rutile GeO2 (P42/mnm), N on O's site next to a vacancy of O, charge 0, spin 1/2, about C2v symmetry, nucleus: Ge with 1 N at 1.80 Å and 4 O at 1.82 to 1.93 Å, 3.65 Å from the atom with the most spin, mean of 2 alike
functional: HSE06 hybrid DFT
remark: this charge is never the stable one
germanium-73 quadrupole coupling constant (QCC): 64.9 MHz
EFG asymmetry (Vxx − Vyy)/Vzz: 0.14
spin density integrated over the atom's Voronoi cell: 0.144 electrons
local s-channel spin population (PAW-sphere projection): 0.019 electrons
l = 1 component of the spin population in the atom's PAW sphere: 0.029 electrons
d-orbital spin population in the atom's PAW sphere: 0.011 electrons

AlN, O_{N}-Ge_{Al} pair, charge +1, spin 1/2, about Cs symmetry, nucleus: Ge with 3 N at 1.89 to 1.90 Å, part of the defect and with the most spin
functional: HSE06 hybrid DFT
remark: this charge is never the stable one
germanium-73 quadrupole coupling constant (QCC): -7.90 MHz
EFG asymmetry (Vxx − Vyy)/Vzz: 0.15
spin density integrated over the atom's Voronoi cell: 0.437 electrons
local s-channel spin population (PAW-sphere projection): 0.156 electrons
l = 1 component of the spin population in the atom's PAW sphere: 0.186 electrons
d-orbital spin population in the atom's PAW sphere: 0.001 electrons